Calculations on an O vacancy in amorphous InGaZnO4 of low density (4.75 g/cm³) (mean over samples) with HSE06 (remark: a learned potential made the glass; not checked against measurements) yield a long-range migration barrier from the lowest-energy site, charge state +2 of 1.62 eV.
Calculations on the gas-phase ion-pair formation e⁻ + CMe → C⁻ + CH3⁺ + e⁻ with r2SCAN-D4//ωB97X-D3(BJ) (remark: not checked against measurements) yield a thermochemical threshold at 0 K of 12.31 eV.
Calculations on a parallel bilayer of PtSe2 on GaSe sliding from AbbA BcA to AbbA CaB stacking (sites lettered from the bottom, anions in capitals, strained to a common lattice) with HSE06-D3(BJ) on r2SCAN+rVV10 geometries (remark: not checked against measurements) yield a change in the electrostatic potential rise from the vacuum below to the vacuum above of 97.4 mV and a switchable 2D polarization (half the absolute change in out-of-plane dipole moment per unit area) of 0.431 pC/m.
With LAK on r2SCAN geometries, we obtain for an O atom (bonded to 3 In and 1 Zn; 2.83 Å from the defect) at an O vacancy (charge 0; the missing O was bonded to 1 In and 3 Zn; nearest metals Zn at 1.5 Å, Zn at 1.7 Å, In at 1.9 Å, Zn at 2.5 Å and Zn at 3.6 Å) in amorphous phase of In-Ga-Zn-O with 1:1:4 cation stoichiometry (remark: such values missed their lab check; a learned potential made the glass) a ¹⁷O quadrupole coupling C_Q (eQV_zz/h) of 2.07 MHz.
With CCSD(T)//ωB97X-D3(BJ), we obtain for the gas-phase dissociative electron attachment e⁻ + GaCl(OMe) → GaCl + OCH3⁻ (remark: not checked against measurements) a thermochemical threshold at 0 K of -0.04 eV.
Calculations on a Ga atom (bonded to 3 O and 1 H; to 4 O without the defect; 1.76 Å from the defect) at an O vacancy holding one H (charge +1; as H on metal; the missing O was bonded to 2 Ga and 1 Zn; nearest metals Ga at 1.8 Å, Ga at 2.1 Å, Ga at 3.2 Å, Zn at 3.4 Å and Zn at 3.4 Å) in amorphous phase of In-Ga-Zn-O with 1:1:2 cation stoichiometry with HSE06 on r2SCAN geometries (remark: such values missed their lab check; a learned potential made the glass; includes a lasting rearrangement of the glass) yield a ⁷¹Ga quadrupolar coupling constant C_Q of 25.9 MHz.
Calculations on Ge-doped InAs (F-43m, 6.6×10²⁰ cm⁻³, 3.7% of As sites substituted) (periodic array of neutral dopants, at the undoped r2SCAN+rVV10 lattice, no spin-orbit coupling) with r²SCAN (remark: not checked against measurements) yield a Fermi velocity relative to that of the undoped band, corrected for supercell zone folding of 1, an unfolded spectral weight at the Fermi level of 84 %, a contribution of germanium orbitals to the band on the Fermi surface (FS) of 10 % and a projection of the pristine host band onto the atom the dopant replaces, at the Fermi surface of 2.7 %.
Calculations on a two-atom system of uncharged O and P in free space (lowest electronic state found, positive if the P end is positive) with scalar-relativistic r2SCAN yield a dipole moment at a separation of 0.35 Å of -4.09 D, a dipole moment at a separation of 0.4 Å of -4.11 D, a dipole moment at a separation of 0.45 Å of -4.08 D, a dipole moment at a separation of 0.5 Å of -4.06 D, a dipole moment at a separation of 0.6 Å of -4.02 D and a dipole moment at a separation of 0.7 Å of -2.58 D.
Calculations on the band of the symmetric C-H stretch of CH3 bonded to Si (3 modes per cell) at the reacting site after the step O-H* + SiMe3(NMe2) → O-SiMe3* + HNMe2 on (2×1)-reconstructed Si(100) surface with each dimer capped by one OH and one H and all OH on the same side of the row (1.2 nm² cell) with rev-vdW-DF2 (remark: the product may have lower forms) yield an average length of the stretching bonds of 1.103 angstrom.
With r2SCAN+rVV10, we obtain for a wurtzite-type Al₀.₆₇Sc₀.₃₃N(0001) capacitor with Al-terminated RhAl(001) electrodes at zero bias (8 cation planes thick, ordered alloy with zigzag chains of the rarer cation, CsCl-type RhAl strained to fit the film, abrupt single-domain model, planes counted from the interface that the polarization points away from) (remark: not checked against measurements; the electrode is strained by up to 5.3%) a local density of states at the Fermi energy in cation plane 1 of 0.048 per eV per cation, a local density of states at the Fermi energy in cation plane 2 of 0.0030 per eV per cation, a local density of states at the Fermi energy in cation plane 3 of 0.00085 per eV per cation, a local density of states at the Fermi energy in cation plane 4 of 0.00012 per eV per cation, a local density of states at the Fermi energy in cation plane 5 of 0.00012 per eV per cation and a local density of states at the Fermi energy in cation plane 6 of 0.00054 per eV per cation.
With r²SCAN, we obtain for an additional O atom in a-Ti₃₅Si₂₂N₄₃ (in one cell, at the most stable site, with nearby atoms Si 1.66, Ti 2.04, Ti 2.12, Ti 2.20 Å away) (remark: a learned potential made the glass) an O Bader charge of -1.52 e, an O partial volume (approx.) of 6.2 Å^3, a change in the cell's magnetic moment on adding O of -0.29 μB and a largest shift in a host atom's position (one titanium atom) of 0.36 angstrom.
Calculations on the band of the bend of OH bonded to Si (mixed with the motion of the slab's own bonds; Si-O stretch of OH bonded to Si; 2 modes per cell) at the reacting site before the step O-H* + SiH2I2 → O-SiH2I* + HI on α-cristobalite SiO₂(101) with a single-silanol density of 4.9 nm⁻² (1.6 nm² cell) with r2SCAN+rVV10 (remark: such values missed their lab check in r2SCAN+rVV10) yield a harmonic wave number of the lowest-energy mode in the band of 957 cm^-1 and an ω_harm (highest mode of the band) of 983 cm^-1.
With rev-vdW-DF2, we obtain for an ordered monolayer of the phosphonic acid C6H6F9O3P (R-PO(OH)2 → RPO3H* + H*, R = 1H,1H,2H,2H-perfluorohexyl, H* on a surface anion) on unmodified Cu₂O (111) surface (2.15 molecules per nm², 2 per cell) (remark: this kind of calculation missed its lab check; such tilts were far too large; a non-stoichiometric surface may be more stable; a proton has passed between the heads, so the equation gives their average form; includes a rearrangement of the surface) an average cant angle of the tails, measured from the surface normal of 71 °.
Calculations on the gas-phase reaction InMe2(NEtMe) → InHMe2 + MeN=CHMe with transition-state theory on ωB97M-V//PBE0-D3(BJ) (remark: not checked against measurements) yield a log10[k∞(200 °C)/s⁻¹] of -2.0, a log10[k∞(300 °C)/s⁻¹] of 0.6 and a log10[k∞(400 °C)/s⁻¹] of 2.5.
Calculations on an isolated slab with 6 metal-atom layers built from bulk P21/c HfO₂ in the (1̄11) orientation (bare, doped with 1 Al for Hf and 1 F for O per 44 Å² cell, dopants in the outermost cation layer) with LDA on r2SCAN+rVV10 geometries (remark: the same calculation in r2SCAN+rVV10 missed its lab check) yield an energy change on moving Al from the slab center to the given site (negative if downhill) of -0.964 eV per Al.
Calculations on Nb on Ag(110) in pseudomorphic registry with rev-vdW-DF2 (remark: the same calculation in r2SCAN+rVV10 missed its lab check on wetting) yield a formation energy per atom of monolayer 1 relative to the unstrained bulk metal (negative = wetting) of 2.03 eV, an energy change per atom on transferring metal from its unstrained bulk to monolayer 2 of -0.20 eV, an energy change per atom on transferring metal from its unstrained bulk to monolayer 3 of -0.01 eV, a change in surface energy on adding the first monolayer, relative to the bulk metal of 2.73 J m⁻² and an energy cost per atom of placing the first monolayer in the second layer, with the substrate's top layer above it of -0.84 eV.